First-principles data

HSE06 on r²SCAN geometries gives an O atom (bonded to 1 In, 1 Ga and 2 Zn; 3.00 Å from the defect) at interstitial H (charge -1; as a hydroxyl; nearest metals Zn at 2.4 Å, Zn at 2.6 Å, In at 2.8 Å, Zn at 3.2 Å and In at 3.3 Å) in amorphous InGaZnO4 of low density (5.53 g/cm³) (remark: such values missed their lab check; a learned potential made the glass; metals trap two of the electrons, and in HSE06 such forms are almost never as stable as charge +1) a ¹⁷O quadrupolar coupling constant C_Q of 2.52 MHz.